Task: estimate the RPBE on r2SCAN+rVV10 geometries result for Cd adatom on a free-standing 1T-PtS$_{2}$ monolayer containing a single top-layer S vacancy (remark: not checked against measurements; assumes that the spin changes freely).
Answer: ΔE‡ for downward passage through the sheet, relative to the landing site on the upper face 2.02 eV and penetration barrier from below, relative to the landing site 1.86 eV

Task: estimate the ωB97M-V//r2SCAN+rVV10 result for the reaction Zn* + N2H4(g) → Zn(N2H4)* at a top Zn atom (originally bonded to 5 F) on ZnF$_{2}$(110) (simulation cell with a 1.65 nm² cross-section parallel to the surface) (remark: not checked against measurements).
Answer: reaction energy ΔE for taking up the ligand -2.25 eV

Q: What does HISS give for a vacant O site near the amorphous SiO$_{2}$/monolayer MoS$_{2}$ interface (molecular O$_{2}$ reference state, Fermi level at E$_{v}$ of the MoS$_{2}$ monolayer, site bonded to 2 Si lying 7.5 Å into amorphous SiO$_{2}$ from interface 1) (remark: one site in one model; includes a wider rearrangement of the stack; not converged with the cell's size; not checked against measurements)?
A: The formation energy, charge state +2 is 5.98 eV.

Task: estimate the rev-vdW-DF2 result for an ordered monolayer of the phosphonic acid C11H25O3P (R-PO(OH)2 → RPO3H* + ½ H2, R = undecyl) on clean Al(111) (Γ = 3.63 molecules nm⁻², 1/cell) (remark: this kind of calculation missed its lab check).
Answer: SAM thickness (uncoated surface's top atom to molecules' top atom, H atoms excluded) 12.7 angstrom

Task: estimate the PBEsol on rescaled r2SCAN geometries result for one additional S atom incorporated in an amorphous Ru$_{50}$Ta$_{50}$ matrix (model-averaged, half filling of the ground-state site, ideal triplet S$_{2}$ gas) (remark: not checked against measurements; a learned potential made the glass).
Answer: log₁₀ P (gas pressure P in bar) at 25 °C -66.9, log₁₀ P (gas pressure P in bar) at 100 °C -51.4 and log₁₀ P (gas pressure P in bar) at 400 °C -24.1

Q: What does hybrid DFT (HSE06) give for $\mathrm{H_{i}}$–$\mathrm{La_{Hf}}$ in HfSiO$_{4}$ (I4$_{1}$/amd) (charge -1, spin 1/2, about C1 symmetry, nucleus: Si with 4 O at 1.62 to 1.64 Å, 1.87 Å from the atom with the most spin) (remark: this charge is never the stable one)?
A: The Voronoi atomic spin population ρ is 0.000 electrons, the s contribution to the site's PAW-sphere spin magnetisation is -0.003 electrons, the local p-channel spin population (PAW-sphere projection) is -0.004 electrons and the N$_{d}$↑ − N$_{d}$↓ in the atom's PAW sphere is 0.005 electrons.

Q: What does HSE06 on r2SCAN geometries give for a Ga atom (bonded to 4 O; 2.33 Å from the defect) at interstitial H (charge +1; as a hydroxyl; nearest metals Ga at 2.3 Å, Ga at 2.4 Å, Ga at 2.6 Å, Zn at 2.6 Å and Zn at 3.0 Å) in gallium zinc oxide (amorphous, 2 Ga per 1 Zn) (remark: such values missed their lab check; a learned potential made the glass)?
A: The quadrupole interaction constant C_Q of the ⁷¹Ga nucleus is 14.9 MHz.

Q: What does DFT-LDA give for wurtzite AlN with Li on 8.33% of the cation sites and Ta on 8.33% of the cation sites (stress-free, one quasi-random Al40Li4Ta4N48 cell, uniform polarization reversal through the layered hexagonal structure) (remark: the same calculation in r2SCAN+rVV10 missed its lab check; real films switch at far lower fields)?
A: The ideal coercive field from the steepest point of the switching energy profile, forward is 9.4 MV/cm and the intrinsic coercive field for backward switching, from the steepest slope of the energy path is 10.0 MV/cm.

Task: estimate the RPBE result for Cu at the coincidence interface of Rh(111) with N-terminated WC-type TaN(0001) (one solute atom per 1.00 nm², matched at 16:13 surface cells, rotated by 13.9°, TaN strained by 1.5% and 1.5%) (remark: not checked against measurements; an idealized interface, with no sites tried inside the TaN).
Answer: lowest segregation energy, referenced to a substitutional site in bulk Rh (negative values favour segregation) -0.53 eV

Q: What does r2SCAN+rVV10//rev-vdW-DF2 give for the dissociation of adsorbed CH$_{3}$CH$_{2}$I into adsorbed C$_{2}$H$_{5}$ and I on PF$_{3}$-precovered Mo(110) (3.6 PF$_{3}$ per nm²) (1.12 nm² of surface per periodic cell) (remark: the same calculation in rev-vdW-DF2 missed its lab check on clean surfaces' barriers; further bonds break past the saddle)?
A: The activation energy from the adsorbed reactant is 0.14 eV, the reverse activation energy relative to the separately adsorbed products is 2.33 eV and the ΔE$_{TS}$ relative to the clean surface (gas-phase reference for both) is -0.35 eV.

Q: What does hybrid DFT (HSE06) give for N on B's site next to a vacancy of B in h-BN (P63/mmc) (at the measured lattice, charge -2, spin 1/2, about C1 symmetry, nucleus: B with 3 N at 1.43 to 1.48 Å, 2.39 Å from the atom with the most spin) (remark: in a test radical the isotropic part was over 25% off the all-electron value)?
A: The ¹¹B isotropic HFCC is -1.95 MHz and the b(¹¹B) (A∥ = a + 2b) is 5.14 MHz.

Task: estimate the r2SCAN ΔSCF on r2SCAN+rVV10 geometries result for an N atom (in C7H11HfN; bonded to 2 C and Hf, and to Zr of the surface) of the adsorbed product of the step O-H* + O-Hf(C5H5)(NMe2)2* → (O)2Hf(C5H5)(NMe2)* + HNMe2 (earlier: HfCp(NMe2)3 binds at O-H and loses NMe2 as HNMe2) on hydroxylated m-ZrO$_{2}$($\bar{1}$11) slab with 4.5 bridge-bonded OH per nm² of surface (surface coverage 0.75 nm⁻²) (remark: not checked against measurements; the product may have lower forms).
Answer: core-level shift of N 1s, referenced to N bonded to 2 C and Hf in isolated HfCp(NMe2)3, mean of 3 such atoms -0.03 eV, initial-state effect on the N 1s CLBE shift, referenced to N bonded to 2 C and Hf in HfCp(NMe2)3 vapor, mean over 3 such atoms 1.03 eV and final-state (screening) part of the N 1s shift relative to N bonded to 2 C and Hf in gaseous HfCp(NMe2)3, a mean over 3 such atoms -1.06 eV

Task: estimate the HSE06 on r2SCAN geometries result for a Ga atom (bonded to 5 O; 3.37 Å from the defect) at an O vacancy with one H 3.1 Å away (charge -1; as H on metal; the missing O was bonded to 1 Ga and 2 Zn; the metals nearest to the vacant site are Zn at 1.6 Å, Ga at 1.6 Å, Zn at 2.2 Å, Zn at 2.6 Å and In at 3.3 Å) in amorphous In-Ga-Zn-O (In:Ga:Zn = 2:1:1) (remark: such values missed their lab check; a learned potential made the glass; the structure isn't a minimum in HSE06; it may ionize in a larger cell; metals trap two of the electrons, and in HSE06 such forms are almost never as stable as charge +1).
Answer: quadrupole interaction constant C_Q of the ⁷¹Ga nucleus 14.5 MHz

Task: estimate the rev-vdW-DF2 result for the band of the symmetric Si-N stretch of NH bonded to two Si (mixed with the skeletal bend at Si bonded to C, N and two O; antisymmetric Si-O stretch of O bonded to C and Si; the higher in wavenumber of 2 such; one mode per cell) at the reacting site after the step N-H* + Si(nPr)(OMe)3 → N-Si(nPr)(OMe)2* + MeOH on β-Si$_{3}$N$_{4}$(0001) with NH$_{2}$ and NH coverages of 6.0 and 6.0 nm⁻² (cell covering 1.5 square nanometres) (remark: the product may have lower forms).
Answer: ⟨d⟩ of the stretching bonds 1.738 angstrom

Q: What does rev-vdW-DF2 give for TiCl$_{4}$/Ti$_{5}$Si$_{3}$(0001) with mixed Si/Ti termination (remark: the program warned about an electronic state)?
A: The d$_{min}$(Ti–Si), adsorbate Ti to surface Si is 2.56 angstrom, the shortest bond from adsorbate Ti to surface Ti is 3.31 angstrom, the d$_{min}$(Cl–Ti), adsorbate Cl to surface Ti is 2.39 angstrom and the largest Ti-Cl bond length inside the adsorbate is 2.41 angstrom.

Q: What does LAK on r2SCAN geometries give for a Ga atom (bonded to 4 O; 2.75 Å from the defect) at an O vacancy holding two H (charge +2; as one H on metal and a hydroxyl; the missing O was bonded to 2 Ga and 1 Zn; nearest metals Ga at 1.7 Å, Zn at 2.0 Å, Ga at 2.9 Å, Zn at 3.0 Å and Ga at 3.3 Å) in gallium zinc oxide (amorphous, 1 Ga per 5 Zn) (remark: such values missed their lab check; a learned potential made the glass)?
A: The quadrupole interaction constant C_Q of the ⁷¹Ga nucleus is 24.4 MHz.